DFT results

DFT (r2SCAN) run on tetragonal SrCu2(BO3)2 [I-42m] finished: electron band mass = 2.40 m₀
r2SCAN+rVV10 run on orthorhombic SrHgGeS4 [Ama2] finished: electron band mass = 0.78 m₀
r2SCAN+U run on tetragonal chromium niobium oxide (CrNb2O6) [P42/mnm] finished: electron band mass = 1.80 m₀
r2SCAN+rVV10 run on tetragonal MnTl2SiPo4 [I-42m] finished: electron band mass = 0.32 m₀
r2SCAN+rVV10 run on orthorhombic rubidium cadmium gold selenide (RbCdAuSe2) [Cmme] finished: electron band mass = 0.37 m₀
r2SCAN+rVV10 run on monoclinic barium cerium zirconium arsenide (Ba3Ce2ZrAs6) [C2/m] finished: electron band mass = 1.10 m₀
r2SCAN+rVV10 run on triclinic C20H20MnN6O10 [P-1] finished: electron band mass = 6.60 m₀
r2SCAN+rVV10 run on monoclinic C15H9F3O2 [P21] finished: electron band mass = 43.00 m₀